Computed values

Calculations on H_i near the a-HfO2/1L-MoS2 interface (0.5 Å into the amorphous HfO2 from interface 2, bonded to 1 O at charge +1, bonded to 1 Hf at charge -1) with r2SCAN+rVV10 (remark: one site in one model; one charge is only metastable; the same calculation in HSE06 missed its lab check) yield a thermodynamic charge transition level ε(+1/-1) relative to the valence band maximum of monolayer MoS2 of 2.63 eV.
With r2SCAN+rVV10, we obtain for an O vacancy with 2 N in place of 2 O beside it near the interface of amorphous Al2O3 on monolayer MoS2 (1.5 Å into the amorphous Al2O3 from interface 1) (remark: one site in one model; includes a wider rearrangement of the stack; the same calculation in HSE06 missed its lab check) a thermodynamic charge transition level ε(+1/0) relative to the valence band maximum of monolayer MoS2 of 1.11 eV.
Calculations on V_S+H near the h-BN/1L-MoS2 interface (1.5 Å into the monolayer MoS2 from interface 1) with HSE06+D3(BJ) (remark: one site in one model; includes a wider rearrangement of the stack; this method missed its lab check) yield a thermodynamic charge transition level ε(+1/0) relative to the valence band maximum of monolayer MoS2 of 0.75 eV and a thermodynamic charge transition level ε(0/-1) relative to the valence band maximum of monolayer MoS2 of 1.41 eV.
With TASK, we obtain for an O vacancy near the interface of amorphous SiO2 on monolayer MoS2 (4.1 Å into the amorphous SiO2 from interface 1, at a site bonded to 2 Si) (remark: one site in one model; one charge is only metastable; includes a wider rearrangement of the stack; the same calculation in HSE06 missed its lab check) a thermodynamic charge transition level ε(+2/0) relative to the valence band maximum of monolayer MoS2 of -0.98 eV.